Calculations on VTa (Cmmm) with DFT (PBE) yield a formation energy per atom of 0.09 eV/atom.
With optB88-vdW, we obtain for zinc-blende SiSn a formation energy per atom of 0.17 eV/atom.
Calculations on Sr2HfRuO6 (P4/mmm) with MACE-MPA-0 (machine-learned potential) yield a formation energy per atom of -2.71 eV/atom.
Calculations on Ti4CrAlN2 (P-6m2) with DFT (r2SCAN) (remark: doubtful: it includes the strain energy of another functional's geometry) yield a formation energy per atom of -1.08 eV/atom.
With DFT (PBE), we obtain for Li2CdSiSe4 (I-4) a formation energy per atom of -0.83 eV/atom.
With PBE+U, we obtain for MnCu2F6 (P2_1/c) a formation energy per atom of -2.20 eV/atom.
Calculations on Na2Al2SiAs (P4mm) with DFT (PBE) yield a formation energy per atom of -0.21 eV/atom.
With SevenNet-0 (machine-learned potential), we obtain for Pb2ZrSnO6 (Fm-3m) a formation energy per atom of -1.94 eV/atom.
Calculations on NbCrSi (P3m1) with DFT (PBEsol) yield a formation energy per atom of 0.17 eV/atom.
Calculations on ZrNbSi4 (Amm2) with DFT (PBEsol) yield a formation energy per atom of -0.62 eV/atom.
With PBE+D3(BJ), we obtain for WMoO4 (P-6m2) a formation energy per atom of -1.90 eV/atom.
Calculations on Cs6OCl4 (R-3c) with MACE-MPA-0 (machine-learned potential) yield a formation energy per atom of -1.81 eV/atom.
With optB88-vdW, we obtain for In2SSeTe (R3m) a formation energy per atom of -0.47 eV/atom.
Calculations on GdLaO3 (P3m1) with DFT (PBEsol) yield a formation energy per atom of -3.53 eV/atom.
With DFT (PBEsol), we obtain for Sr2TiPbO6 (I4/m) a formation energy per atom of -2.52 eV/atom.
Calculations on WIrAl3 (I4mm) with DFT (r2SCAN) yield a formation energy per atom of -0.36 eV/atom.
Calculations on Sc4InN5 (C2/m) with PET-OMAD-S (machine-learned potential) yield a formation energy per atom of -1.63 eV/atom.
Calculations on Ca3ZnO4 (P-6m2) with DFT (LDA) yield a formation energy per atom of -2.89 eV/atom.
Calculations on Ga4Al3N4P3 (Cm) with PBE+D4 yield a formation energy per atom of -0.63 eV/atom.
Calculations on La2YLuO6 (P3m1) with DFT (PBE) (remark: doubtful: it includes the strain energy of another functional's geometry) yield a formation energy per atom of -3.38 eV/atom.
With DFT (PBE), we obtain for Y3AlN4 (P-43m) a formation energy per atom of -1.31 eV/atom.
With MACE-MPA-0 (machine-learned potential), we obtain for InGaAl2N4 (Cm) a formation energy per atom of -0.79 eV/atom.
With SCAN, we obtain for TiSnSe4 (Cmmm) (remark: doubtful: it includes the strain energy of another functional's geometry) a formation energy per atom of -0.62 eV/atom.
Calculations on Ba3CaAs2O (P4/mmm) with DFT (r2SCAN) (remark: doubtful: it includes the strain energy of another functional's geometry) yield a formation energy per atom of -1.48 eV/atom.
Calculations on InAl4Sb5 (R3m) with AM05 (remark: doubtful: it includes the strain energy of another functional's geometry) yield a formation energy per atom of -0.08 eV/atom.
With DFT (r2SCAN), we obtain for La7Co3 (P63mc) a formation energy per atom of 0.00 eV/atom.
With DFT (PBEsol), we obtain for Ta3WHfC5 (Imm2) a formation energy per atom of -0.59 eV/atom.
Calculations on GeSe (P63mc) with MACE-MPA-0 (machine-learned potential) (remark: doubtful: it includes the strain energy of another functional's geometry) yield a formation energy per atom of -0.10 eV/atom. When GeSe (Pnma) is measured, the formation enthalpy is -50.3 kJ/mol, or -0.26066 eV/atom (298.15 K).
With DFT (PBEsol), we obtain for PtNiCuAl3 (P3m1) a formation energy per atom of -0.65 eV/atom.
With DFT (PBEsol), we obtain for In2GaP3 (P3m1) a formation energy per atom of -0.24 eV/atom.
Calculations on PtSnSSe3 (P3m1) with PBE+D3(BJ) yield a formation energy per atom of -0.37 eV/atom.
With LAK, we obtain for Sn2SSe (R-3m) (R-3m chemical order, 38% hetero-pairs) (remark: doubtful: it includes the strain energy of another functional's geometry) a formation energy per atom of -0.29 eV/atom.